DFT results

formula & symmetry & system & theory & remark & result \\
\hline
Mn$_{0.5}$V$_{0.5}$B & #63 & random mixed crystal & r2SCAN meta-GGA & - & mixing energy 47.5 meV/atom; symmetric Margules parameter W 0.380 eV per shared site; net spin magnetization 0.51 μ_B/atom; ρ$_{calc}$ 6.07 g/cm³; volume in excess of the Vegard's law prediction 0.8 % \\
Ca$_{1.5}$Y$_{0.5}$Ru$_{2}$O$_{7}$ & #227 & random mixed crystal & r2SCAN meta-GGA & - & mixing energy -22.7 meV/atom; symmetric Margules parameter W -0.665 eV per shared site; net spin magnetization 0.00 μ_B/atom; ρ$_{calc}$ 5.26 g/cm³; volume in excess of the Vegard's law prediction 0.0 % \\
Al$_{0.5}$In$_{0.5}$N & #186 & random mixed crystal & r2SCAN meta-GGA & - & mixing energy 66.4 meV/atom; symmetric Margules parameter W 0.531 eV per shared site; ρ$_{calc}$ 5.52 g/cm³; volume in excess of the Vegard's law prediction -0.3 % \\
Hg0.257Cd0.743Te & F-43m & random alloy & r2SCAN+rVV10 & - & mixing energy 2.8 meV/atom; symmetric Margules parameter W 0.029 eV per shared site; ρ$_{calc}$ 6.30 g/cm³; volume in excess of the Vegard's law prediction -0.1 % \\
Mg$_{0.5}$Zn$_{0.5}$GeP$_{2}$ & #122 & random mixed crystal & r2SCAN meta-GGA & - & mixing energy 11.5 meV/atom; symmetric Margules parameter W 0.183 eV per shared site; ρ$_{calc}$ 3.55 g/cm³; volume in excess of the Vegard's law prediction 0.0 % \\
SrSn$_{0.875}$Zr$_{0.125}$O$_{3}$ & #140 & random mixed crystal & r2SCAN meta-GGA & The cell didn't keep the structure that is given, since the atoms of one kind of site moved 0.38 Å together and its atoms lie 0.29 Å (rms) from their sites, so its values are those of a distorted form & mixing energy -9.3 meV/atom; symmetric Margules parameter W -0.425 eV per shared site; ρ$_{calc}$ 6.24 g/cm³; volume in excess of the Vegard's law prediction 0.1 % \\
Gd0.5Y1.5BiO2 & I4/mmm & random alloy & r2SCAN meta-GGA & - & mixing energy -0.3 meV/atom; symmetric Margules parameter W -0.004 eV per shared site; ρ$_{calc}$ 7.38 g/cm³; volume in excess of the Vegard's law prediction 0.2 % \\
CuSc$_{0.367}$Al$_{0.633}$O$_{2}$ & #194 & random mixed crystal & r2SCAN meta-GGA & - & mixing energy 43.1 meV/atom; symmetric Margules parameter W 0.742 eV per shared site; ρ$_{calc}$ 4.92 g/cm³; volume in excess of the Vegard's law prediction 0.1 % \\
SrAg0.75Cu0.25As & P63/mmc & random alloy & r2SCAN meta-GGA & - & mixing energy 4.3 meV/atom; symmetric Margules parameter W 0.069 eV per shared site; ρ$_{calc}$ 5.91 g/cm³; volume in excess of the Vegard's law prediction 0.2 % \\
ZrIr0.25Mn0.75Ge & Pnma & random alloy & r2SCAN meta-GGA & - & mixing energy 5.6 meV/atom; symmetric Margules parameter W 0.090 eV per shared site; ρ$_{calc}$ 8.26 g/cm³; volume in excess of the Vegard's law prediction -0.2 % \\
ZrSe$_{0.519}$Te$_{1.481}$ & #164 & random mixed crystal & r2SCAN+rVV10 & - & mixing energy 8.2 meV/atom; symmetric Margules parameter W 0.064 eV per shared site; ρ$_{calc}$ 5.95 g/cm³; volume in excess of the Vegard's law prediction 1.4 % \\
Sr$_{0.244}$Pb$_{0.756}$Se & #225 & random mixed crystal & r2SCAN+rVV10 & - & mixing energy 6.2 meV/atom; symmetric Margules parameter W 0.067 eV per shared site; ρ$_{calc}$ 7.26 g/cm³; volume in excess of the Vegard's law prediction 0.3 % \\